{"formula": "Y₅GaSn₂", "sg": "I4/mcm, No. 140", "xc": "DFT-r2SCAN", "shear modulus [GPa]": 34, "Young's modulus [GPa]": 86}
{"formula": "In₃CrO₆", "sg": "Ia-3, No. 206", "xc": "r2SCAN+U", "shear modulus [GPa]": 74, "Young's modulus [GPa]": 195}
{"formula": "KNaSmTaO₅", "sg": "P4/nmm, No. 129", "xc": "DFT-r2SCAN", "shear modulus [GPa]": 43, "Young's modulus [GPa]": 110}
{"formula": "Rh₂Cu₃", "sg": "R-3m, No. 166", "xc": "r2SCAN+rVV10", "shear modulus [GPa]": 92, "Young's modulus [GPa]": 241}
{"formula": "LiRuO₂", "sg": "C2/m, No. 12", "xc": "DFT-r2SCAN", "shear modulus [GPa]": 56, "Young's modulus [GPa]": 146}
{"formula": "Ga₃SiCN₃", "sg": "Pm, No. 6", "xc": "r2SCAN+rVV10", "shear modulus [GPa]": 132, "Young's modulus [GPa]": 328}
{"formula": "Ho₂W₂C₃", "sg": "C2/m, No. 12", "xc": "DFT-r2SCAN", "shear modulus [GPa]": 121, "Young's modulus [GPa]": 297}
{"formula": "Tl₂TcCl₆", "sg": "Fm-3m, No. 225", "xc": "DFT-r2SCAN", "shear modulus [GPa]": 9, "Young's modulus [GPa]": 24}
{"formula": "ThCu₂As₂", "sg": "Pnma, No. 62", "xc": "DFT-r2SCAN", "shear modulus [GPa]": 51, "Young's modulus [GPa]": 132}
{"formula": "Mg4ZnSe5", "sg": "Cmc21", "xc": "r2SCAN+rVV10", "shear modulus [GPa]": 18, "Young's modulus [GPa]": 50}
{"formula": "rutile-type PdF₂", "xc": "DFT-r2SCAN", "shear modulus [GPa]": 19, "Young's modulus [GPa]": 54}
{"formula": "ZrFeAl", "sg": "Cmcm", "xc": "DFT-r2SCAN", "shear modulus [GPa]": 79, "Young's modulus [GPa]": 192}
{"formula": "Pt₄Ag", "sg": "R-3m, No. 166", "xc": "DFT-r2SCAN", "shear modulus [GPa]": 55, "Young's modulus [GPa]": 152}
{"formula": "Ga₄Sb₃As", "sg": "P-43m, No. 215", "xc": "r2SCAN+rVV10", "shear modulus [GPa]": 37, "Young's modulus [GPa]": 92}
{"formula": "Sr₃Ga₄O₉", "sg": "P-1, No. 2", "xc": "r2SCAN+rVV10", "shear modulus [GPa]": 32, "Young's modulus [GPa]": 84}
{"formula": "AlSiTe", "sg": "R-3m", "xc": "r2SCAN+D4", "shear modulus [GPa]": 21, "Young's modulus [GPa]": 51}
{"formula": "InSn₃", "sg": "I4/mmm, No. 139", "xc": "DFT-r2SCAN", "shear modulus [GPa]": 9, "Young's modulus [GPa]": 25}
{"formula": "Zr₄Co₂N", "sg": "Fd-3m, No. 227", "xc": "DFT-PBEsol", "shear modulus [GPa]": 72, "Young's modulus [GPa]": 189}
{"formula": "Hf₄PdC₃", "sg": "P6₃/mmc, No. 194", "xc": "r2SCAN+rVV10", "shear modulus [GPa]": 113, "Young's modulus [GPa]": 287}
{"formula": "MgZn₂BeO₄", "sg": "I-42m, No. 121", "xc": "DFT-r2SCAN", "shear modulus [GPa]": 62, "Young's modulus [GPa]": 164}
{"formula": "CaYAlO4", "sg": "I4mm", "xc": "DFT-r2SCAN", "shear modulus [GPa]": 116, "Young's modulus [GPa]": 287}
{"formula": "ScIrSb", "sg": "Pnma, No. 62", "xc": "DFT-r2SCAN", "shear modulus [GPa]": 38, "Young's modulus [GPa]": 104}
{"formula": "BaPt", "sg": "P63/mmc", "xc": "DFT-PBEsol", "shear modulus [GPa]": 20, "Young's modulus [GPa]": 54}
{"formula": "TaO", "sg": "Pm-3m, No. 221", "xc": "DFT-r2SCAN", "shear modulus [GPa]": 180, "Young's modulus [GPa]": 446}